Relaxed structures from a DFT study of Mo(CH2CHCH2)3(CH2CHCH) adsorbed on Mo(110) precovered with 9.1 O per nm²

They can include metastable forms and reference structures, such as a clean host or a free molecule. Learned potentials proposed many of the starting structures, and made any amorphous part.

A slab (C12H19Mo101O16), relaxed in rev-vdW-DF2 with the first 50 atoms held:
148
Lattice="13.6343 0 0 -4.5448 12.8545 0 0 0 25" pbc="T T F"
Mo 0 0 6
Mo 2.727 0 6
Mo 5.454 0 6
Mo 8.181 0 6
Mo 10.907 0 6
Mo -0.909 2.571 6
Mo 1.818 2.571 6
Mo 4.545 2.571 6
Mo 7.272 2.571 6
Mo 9.998 2.571 6
Mo -1.818 5.142 6
Mo 0.909 5.142 6
Mo 3.636 5.142 6
Mo 6.363 5.142 6
Mo 9.089 5.142 6
Mo -2.727 7.713 6
Mo 0 7.713 6
Mo 2.727 7.713 6
Mo 5.454 7.713 6
Mo 8.181 7.713 6
Mo -3.636 10.284 6
Mo -0.909 10.284 6
Mo 1.818 10.284 6
Mo 4.545 10.284 6
Mo 7.272 10.284 6
Mo 0.909 1.286 8.226
Mo 3.636 1.286 8.226
Mo 6.363 1.286 8.226
Mo 9.089 1.286 8.226
Mo 11.816 1.286 8.226
Mo 0 3.856 8.226
Mo 2.727 3.856 8.226
Mo 5.454 3.856 8.226
Mo 8.181 3.856 8.226
Mo 10.907 3.856 8.226
Mo -0.909 6.427 8.226
Mo 1.818 6.427 8.226
Mo 4.545 6.427 8.226
Mo 7.272 6.427 8.226
Mo 9.999 6.427 8.226
Mo -1.818 8.998 8.226
Mo 0.909 8.998 8.226
Mo 3.636 8.998 8.226
Mo 6.363 8.998 8.226
Mo 9.089 8.998 8.226
Mo -2.727 11.569 8.226
Mo 0 11.569 8.226
Mo 2.727 11.569 8.226
Mo 5.454 11.569 8.226
Mo 8.181 11.569 8.226
Mo 13.626 0.005 10.442
Mo -0.876 2.562 10.44
Mo 1.849 2.584 10.391
Mo 3.652 5.137 10.443
Mo 5.472 7.706 10.448
Mo 8.209 7.697 10.429
Mo 7.302 10.26 10.422
Mo 6.397 12.828 10.446
Mo 7.317 2.534 10.493
Mo 10.038 2.529 10.46
Mo 4.573 2.557 10.452
Mo -1.791 5.123 10.477
Mo 0.905 5.143 10.46
Mo 6.408 5.116 10.47
Mo 9.124 5.099 10.46
Mo -2.712 7.703 10.472
Mo -0.019 7.705 10.476
Mo 2.724 7.711 10.463
Mo -3.635 10.283 10.453
Mo -0.913 10.279 10.468
Mo 1.814 10.274 10.464
Mo 4.572 10.269 10.477
Mo -1.809 12.839 10.458
Mo 0.919 12.836 10.469
Mo 3.654 12.824 10.459
Mo 0.949 1.362 12.526
Mo 11.11 3.807 12.562
Mo 7.335 6.26 12.608
Mo 1.93 6.478 12.617
Mo 6.436 8.831 12.638
Mo 5.573 11.393 12.614
Mo 6.466 1.187 12.712
Mo 9.264 1.217 12.721
Mo 3.712 1.332 12.688
Mo 5.565 3.76 12.694
Mo 0.233 3.889 12.745
Mo 2.813 3.935 12.653
Mo 4.647 6.375 12.683
Mo 9.994 6.395 12.678
Mo 3.698 8.928 12.714
Mo -1.816 9.01 12.718
Mo 0.944 8.982 12.711
Mo 9.036 8.977 12.684
Mo 2.806 11.495 12.712
Mo -2.744 11.613 12.678
Mo 0.053 11.561 12.712
Mo 11.898 1.237 12.783
Mo 8.342 3.656 12.808
Mo -0.81 6.367 12.806
Mo 8.209 11.498 12.798
O 11.285 5.416 13.803
O 10.389 8.05 13.848
O 7.816 0.248 13.876
O 2.154 0.38 13.874
O 4.979 0.369 13.893
O 6.832 2.84 13.91
O 4.084 2.988 13.879
O 5.95 5.429 13.857
O 8.631 5.39 13.867
O 3.201 5.551 13.859
O -0.484 8.04 13.902
O 2.263 8.049 13.893
O 5.031 7.994 13.886
O 1.37 10.63 13.896
O 4.23 10.588 13.865
O -1.455 10.68 13.874
C 10.441 1.295 14.723
C 9.433 2.384 14.7
C 1.132 2.547 14.661
C 7.828 8.77 14.658
H 2.196 2.319 14.805
C 8.537 10.022 14.813
Mo 0.287 0.506 14.876
C -0.121 4.785 14.898
H 6.747 8.841 14.887
C 11.862 1.66 14.961
H 9.852 3.368 14.969
C 1.018 3.934 14.971
C 7.838 11.307 14.96
H 8.266 7.885 15.131
H 10.106 0.365 15.196
H -1.1 4.412 15.192
H 1.963 4.422 15.237
H 0.046 5.814 15.249
H 9.552 9.976 15.213
H 6.774 11.243 15.234
H 8.525 2.173 15.274
H 11.991 2.703 15.263
H 8.309 11.902 15.805
H 12.248 1.084 15.864
H -2.126 11.476 15.863
C -2.991 11.969 16.306
H 2.555 1.033 16.523
C 1.647 0.458 16.726
H -3.684 11.314 16.844
C 0.477 1.105 17.168
H 0.485 2.174 17.381
H 13.362 0.521 17.714

A slab (C12H19Mo101O16), relaxed in rev-vdW-DF2 with the first 50 atoms held:
148
Lattice="13.6343 0 0 -4.5448 12.8545 0 0 0 25" pbc="T T F"
Mo 0 0 6
Mo 2.727 0 6
Mo 5.454 0 6
Mo 8.181 0 6
Mo 10.907 0 6
Mo -0.909 2.571 6
Mo 1.818 2.571 6
Mo 4.545 2.571 6
Mo 7.272 2.571 6
Mo 9.998 2.571 6
Mo -1.818 5.142 6
Mo 0.909 5.142 6
Mo 3.636 5.142 6
Mo 6.363 5.142 6
Mo 9.089 5.142 6
Mo -2.727 7.713 6
Mo 0 7.713 6
Mo 2.727 7.713 6
Mo 5.454 7.713 6
Mo 8.181 7.713 6
Mo -3.636 10.284 6
Mo -0.909 10.284 6
Mo 1.818 10.284 6
Mo 4.545 10.284 6
Mo 7.272 10.284 6
Mo 0.909 1.286 8.226
Mo 3.636 1.286 8.226
Mo 6.363 1.286 8.226
Mo 9.089 1.286 8.226
Mo 11.816 1.286 8.226
Mo 0 3.856 8.226
Mo 2.727 3.856 8.226
Mo 5.454 3.856 8.226
Mo 8.181 3.856 8.226
Mo 10.907 3.856 8.226
Mo -0.909 6.427 8.226
Mo 1.818 6.427 8.226
Mo 4.545 6.427 8.226
Mo 7.272 6.427 8.226
Mo 9.999 6.427 8.226
Mo -1.818 8.998 8.226
Mo 0.909 8.998 8.226
Mo 3.636 8.998 8.226
Mo 6.363 8.998 8.226
Mo 9.089 8.998 8.226
Mo -2.727 11.569 8.226
Mo 0 11.569 8.226
Mo 2.727 11.569 8.226
Mo 5.454 11.569 8.226
Mo 8.181 11.569 8.226
Mo 7.286 2.556 10.428
Mo 3.637 5.128 10.448
Mo -2.704 7.702 10.42
Mo 0.025 7.693 10.441
Mo 5.512 7.666 10.447
Mo -0.896 10.3 10.414
Mo 0.918 12.836 10.445
Mo 2.724 0.01 10.458
Mo 1.806 2.565 10.46
Mo 4.544 2.564 10.463
Mo 9.998 2.584 10.458
Mo 12.712 2.582 10.459
Mo 0.917 5.121 10.454
Mo 6.399 5.107 10.459
Mo 9.113 5.124 10.512
Mo -1.826 5.162 10.474
Mo 2.777 7.683 10.463
Mo 8.257 7.66 10.473
Mo 4.586 10.238 10.477
Mo 7.315 10.248 10.474
Mo -3.613 10.272 10.47
Mo 1.858 10.256 10.466
Mo 3.657 12.832 10.457
Mo 6.386 12.844 10.459
Mo -4.541 12.853 10.451
Mo 9.1 1.141 12.613
Mo 11.804 1.223 12.643
Mo 5.457 3.703 12.602
Mo -0.819 6.483 12.586
Mo 6.61 8.918 12.595
Mo -1.625 9.001 12.62
Mo 1.067 9.004 12.611
Mo 6.391 1.15 12.66
Mo 3.658 1.218 12.705
Mo 0.889 1.312 12.725
Mo 2.778 3.837 12.685
Mo 8.168 3.778 12.744
Mo -0.034 3.883 12.697
Mo 1.913 6.426 12.693
Mo 4.714 6.388 12.715
Mo 9.34 8.979 12.672
Mo 5.543 11.431 12.695
Mo 0.097 11.536 12.687
Mo 2.845 11.466 12.704
Mo 8.29 11.53 12.699
Mo -2.614 11.582 12.687
Mo 10.915 3.786 12.815
Mo 10.099 6.477 12.798
Mo 3.849 8.839 12.776
Mo 7.377 6.351 12.861
O 10.394 0.237 13.828
O 6.743 2.795 13.817
O 0.454 5.555 13.821
O 6.904 10.477 13.848
O 4.986 0.296 13.897
O 7.714 0.262 13.868
O 2.22 0.362 13.897
O 13.103 0.355 13.883
O 4.074 2.888 13.867
O 1.308 2.963 13.865
O 3.245 5.464 13.863
O 2.264 8.067 13.872
O 4.154 10.511 13.909
O -1.317 10.637 13.87
O 1.412 10.578 13.865
O 9.597 10.597 13.874
C -1.191 7.989 14.525
C 9.676 3.123 14.612
C -2.681 8.055 14.558
C 4.853 7.678 14.663
H 9.008 2.262 14.816
C 11.066 2.782 14.839
C 12.115 3.755 14.834
C 5.846 6.584 14.756
H -0.822 6.982 14.799
Mo 8.943 5.083 14.883
H 5.28 8.653 14.948
C 7.253 6.922 14.982
H -3.085 8.978 14.997
H 11.315 1.742 15.086
H -0.526 3.356 15.075
H -0.642 8.729 15.123
H -1.677 4.75 15.243
H 5.489 5.657 15.216
C 10.303 6.835 15.177
H 3.935 7.484 15.228
H 7.468 7.981 15.197
H 11.057 6.311 15.784
H 7.684 6.357 15.856
H 9.555 7.249 15.87
H 6.704 3.169 15.959
C 7.244 4.045 16.314
H 6.618 4.887 16.617
H 8.962 2.907 16.944
C 8.5 3.896 16.919
C 9.285 5.006 17.26
H 10.313 4.856 17.596
H 8.81 5.923 17.62

A slab (C12H19Mo101O16), relaxed in rev-vdW-DF2 with the first 50 atoms held:
148
Lattice="13.6343 0 0 -4.5448 12.8545 0 0 0 25" pbc="T T F"
Mo 0 0 6
Mo 2.727 0 6
Mo 5.454 0 6
Mo 8.181 0 6
Mo 10.907 0 6
Mo -0.909 2.571 6
Mo 1.818 2.571 6
Mo 4.545 2.571 6
Mo 7.272 2.571 6
Mo 9.998 2.571 6
Mo -1.818 5.142 6
Mo 0.909 5.142 6
Mo 3.636 5.142 6
Mo 6.363 5.142 6
Mo 9.089 5.142 6
Mo -2.727 7.713 6
Mo 0 7.713 6
Mo 2.727 7.713 6
Mo 5.454 7.713 6
Mo 8.181 7.713 6
Mo -3.636 10.284 6
Mo -0.909 10.284 6
Mo 1.818 10.284 6
Mo 4.545 10.284 6
Mo 7.272 10.284 6
Mo 0.909 1.286 8.226
Mo 3.636 1.286 8.226
Mo 6.363 1.286 8.226
Mo 9.089 1.286 8.226
Mo 11.816 1.286 8.226
Mo 0 3.856 8.226
Mo 2.727 3.856 8.226
Mo 5.454 3.856 8.226
Mo 8.181 3.856 8.226
Mo 10.907 3.856 8.226
Mo -0.909 6.427 8.226
Mo 1.818 6.427 8.226
Mo 4.545 6.427 8.226
Mo 7.272 6.427 8.226
Mo 9.999 6.427 8.226
Mo -1.818 8.998 8.226
Mo 0.909 8.998 8.226
Mo 3.636 8.998 8.226
Mo 6.363 8.998 8.226
Mo 9.089 8.998 8.226
Mo -2.727 11.569 8.226
Mo 0 11.569 8.226
Mo 2.727 11.569 8.226
Mo 5.454 11.569 8.226
Mo 8.181 11.569 8.226
Mo 2.723 0.031 10.446
Mo 4.513 2.619 10.438
Mo 10.012 2.563 10.41
Mo 9.085 5.121 10.446
Mo 3.614 5.203 10.44
Mo 0.01 7.742 10.406
Mo 8.145 7.693 10.436
Mo 2.73 7.788 10.413
Mo 9.977 10.233 10.439
Mo 1.816 10.388 10.396
Mo 8.148 0.032 10.485
Mo 10.892 0.004 10.462
Mo 5.403 0.064 10.475
Mo -0.881 2.538 10.507
Mo 1.806 2.579 10.454
Mo 7.264 2.568 10.464
Mo -1.771 5.144 10.472
Mo 0.896 5.168 10.464
Mo 6.331 5.152 10.453
Mo -2.694 7.686 10.468
Mo 5.427 7.755 10.468
Mo -0.917 10.315 10.452
Mo 4.521 10.344 10.456
Mo 7.236 10.28 10.463
Mo -4.521 12.797 10.531
Mo 0.9 9.231 12.469
Mo 11.733 1.214 12.614
Mo 10.886 3.801 12.65
Mo 8.164 3.929 12.603
Mo 5.457 4.004 12.649
Mo 2.739 4.163 12.627
Mo 1.779 6.772 12.607
Mo 8.962 8.863 12.632
Mo 9.088 1.38 12.743
Mo 6.271 1.451 12.745
Mo 9.974 6.368 12.661
Mo 7.183 6.497 12.682
Mo 4.464 6.606 12.692
Mo 6.201 9.057 12.734
Mo 3.545 9.189 12.666
Mo -2.877 11.119 12.697
Mo -0.229 11.57 12.745
Mo 2.557 11.68 12.669
Mo 3.672 1.527 12.753
Mo -1.693 8.635 12.779
Mo 7.942 11.444 12.777
Mo 5.289 11.661 12.843
Mo 0.955 0.795 12.886
Mo 0.15 3.416 12.903
Mo -0.741 5.992 12.938
O -1.86 12.721 13.528
O 1.893 2.542 13.606
O 0.071 7.762 13.65
O 1.068 5.135 13.687
O 9.577 4.761 13.823
O -3.121 9.502 13.85
O -0.425 1.734 13.921
O -1.283 4.354 13.947
O 6.885 4.821 13.857
O 4.137 4.975 13.869
O -2.218 6.95 13.898
O 8.653 7.258 13.867
O 5.909 7.404 13.918
O 3.146 7.608 13.893
O 7.73 9.732 13.898
O -4.2 12.041 13.975
C 10.526 2.285 14.147
H 1.264 9.486 14.585
C 4.969 10.077 14.557
C 0.951 10.555 14.609
Mo 8.022 0.231 14.705
H 11.406 1.982 14.741
C 6.582 11.958 14.821
C 5.048 2.352 14.903
H 3.981 9.685 14.87
C -0.425 10.762 14.893
C 6.424 1.922 15.025
C 9.339 2.282 14.979
H 8.759 3.21 15.02
H 4.898 3.434 14.978
H 5.73 9.401 14.987
H -1.054 9.879 15.037
C 5.185 11.501 14.971
C 3.922 1.538 15.079
H 11.32 0.11 15.185
H 7.035 2.799 15.246
H 7.333 11.259 15.205
C 2.022 11.427 15.157
H 4.085 0.515 15.408
H 2.986 1.991 15.406
H -0.733 11.611 15.507
H 2.715 10.806 15.751
H 6.519 1.182 15.869
H 4.641 11.83 15.908
H 1.524 12.121 15.86
C 9.211 1.426 16.133
H 10.109 0.919 16.498
H 8.572 1.804 16.94
